Task: estimate the r²SCAN result for hexagonal Dy-Ir-In compound DyIrIn(0001) [P-62m] (Ir2In3-terminated, with Dy3Ir beneath).
Answer: work function 4.21 eV

Q: What does r²SCAN give for tetragonal Rh2TbB2C(101) [I4/mmm] (Tb-terminated, with Rh beneath)?
A: The work function is 3.18 eV.

Task: estimate the r2SCAN+rVV10 result for the (100) surface plane of orthorhombic Y6RhTe2 (yttrium rhodium telluride) [Pnma] (YTe-terminated, with Y beneath).
Answer: work function 3.30 eV

Task: estimate the r²SCAN result for the (0001) surface of ReB2-type WB2 [P63/mmc] (ending in W over B).
Answer: work function 5.06 eV

Task: estimate the r²SCAN result for orthorhombic AgPSe(100) [Pnma] (Se-terminated, with Ag beneath).
Answer: work function 4.56 eV

Q: What does r²SCAN give for monoclinic MnBiO3(001) [C2/c] (terminated by a half-occupied layer of Mn, with O beneath)?
A: The work function is 3.48 eV.

Q: What does r²SCAN give for perovskite-type Rh3PrB(110) (PrRhB-terminated, with 2 Rh beneath)?
A: The work function is 2.97 eV.

Q: What does r2SCAN+rVV10 give for rhombohedral InSb2Te4(10-17) [R-3m] (Te-terminated, with SbTe beneath)?
A: The work function is 4.47 eV.

Q: What does r²SCAN give for tetragonal Fe-Pd-Al compound Fe2PdAl3(100) [P4/mmm] (Fe2Pd-terminated, with 3 Al beneath)?
A: The work function is 4.37 eV.

Q: What does r²SCAN give for the (101) surface of W2C [Pnnm] (ending in W over C)?
A: The work function is 4.41 eV.
In experiments on W2C (phase not stated), the work function is 4.58 eV (Richardson constant 190 A/cm2K2).

Task: estimate the r²SCAN result for tetragonal Mg-Pd compound Mg8Pd(100) [I4/mmm] (Mg-terminated, with 2 Mg beneath).
Answer: work function 3.27 eV

Task: estimate the r²SCAN result for the (01-12) surface plane of rhombohedral Ti5Ga2C3 (titanium gallium carbide) [R-3m] (Ga-terminated, with Ti, Ti, C and TiC beneath).
Answer: work function 3.89 eV